First-principles data

Crystal & Space group & System & Functional & Result \\
\hline
beta-PbF$_{2}$ (111) & - & top Pb atom (originally bonded to 7 F) carrying 2 OCH3 (the surface has 2 F fewer), 1.35 nm² cell & r2SCAN+rVV10 & Bader charge q of the lead atom 1.48 e; total ligand charge from Bader analysis -1.43 e; distance the Pb atom is displaced outwards 0.17 Å; shortest bond distance from the Pb atom to the surface 2.24 Å; N$_{b}$(Pb–surface), remaining 3 \\
alpha-AlF3 & R-3c & Pb on Al's site & r2SCAN meta-GGA & Q$_{Bader}$(Pb), q = +1 2.63 e; Q$_{Bader}$(Pb), q = 0 2.11 e; Q$_{Bader}$(Pb), q = -1 1.65 e \\